{"compound": "clean α-Al2O3(0001) slab", "system": "surface Al atom (bonded to 6 O; 0.6 Å below the adsorbate-free surface's top heavy atom) beside intact adsorbed AlEt3, at a coverage of 0.73/nm²", "method": "HSE06 ΔSCF on r2SCAN+rVV10 geometries", "remark": "its lab check passed, but had no case like this; at best metastable, as a reacted form is lower", "core-level Al 2p3/2 binding-energy shift (relative to the substrate's own line) [eV]": 0.04}